Compound & Symmetry & Theory & Result \\
\hline
LiV2Br6 & P-31m & r2SCAN & Curie point T$_c$ 99 K; mean-field ordering temperature 142 K; T$_{CW}$ 142 K; spin-wave bandwidth 49 meV; spin wave stiffness D 110 meV Å²; exchange stiffness constant 0.99 pJ/m \\
MoPd$_{12}$Ga$_3$ & P4/mmm & r2SCAN & Curie point T$_c$ 54 K \\
Ni$_8$IrS$_8$ & Fm$\bar{3}$m & r2SCAN & Curie point T$_c$ 71 K; spin wave stiffness D 457 meV Å²; exchange stiffness constant 2.6 pJ/m \\
Co2Pt2O7 & Fd-3m & r2SCAN & Curie point T$_c$ 188 K; spin wave stiffness D 273 meV Å²; exchange stiffness constant 3.8 pJ/m \\
K$_3$Mn$_2$O$_8$ & C2/m & r2SCAN & Curie point T$_c$ 62 K; spin wave stiffness D 322 meV Å²; exchange stiffness constant 0.65 pJ/m \\
SrLaMnRuO6 & Pc & r2SCAN & Curie point T$_c$ 236 K; mean-field ordering temperature 381 K; spin-wave bandwidth 89 meV; spin wave stiffness D 357 meV Å²; exchange stiffness constant 2.3 pJ/m \\